Computed values

HSE06 gives In3Al3P2Sb4 (space group P3m1, no. 156) (at 6 GPa) a volume of 26.5 Å^3/atom.
r²SCAN gives Li5In4 (space group P-3m1, no. 164) an ab-plane electron-phonon resistivity at room temperature of 13.58 μΩ-cm, a phonon-limited resistivity along the c axis at room temperature of 13.61 μΩ-cm, a λ of 0.259 and an electronic mean free path ℓ at room temperature of 18.59 nm.
r²SCAN+rVV10 gives NbMo2Se2Te4 (space group P3m1, no. 156) (at 3 GPa) (remark: without LO-TO splitting) a highest Γ-point phonon frequency of 301 1/cm.
mBEEF predicts that NiRu (space group Pm-3m) (on the lattice of NiMn) has a net magnetic moment μ of 0.00 μB/atom.